Calculated properties

Crystal, Symmetry, Case, Theory, Energy difference ΔE with respect to the unstrained lattice [meV/atom], Average of the two in-plane principal stresses (tension taken as positive) [GPa]
trigonal AlAsGaSb, "P3m1, trigonal", "-1.5% biaxial strain in the (0001) plane, other dimensions held", PET-MAD-S 1.6 (machine-learned potential), 5.113, -2.163